Q: What does LAK on r2SCAN geometries give for a Zn atom (bonded to 4 O; 3.49 Å from the defect) at an O vacancy (charge 0; the missing O was bonded to 2 Ga and 1 Zn; nearest metals Ga at 1.4 Å, Ga at 1.6 Å, Zn at 2.2 Å, Ga at 3.3 Å and In at 3.3 Å) in low-density a-InGaZnO$_{4}$ (ρ = 5.24 g/cm³) (remark: such values missed their lab check; a learned potential made the glass)?
A: The quadrupole coupling C_Q of ⁶⁷Zn is 28.7 MHz.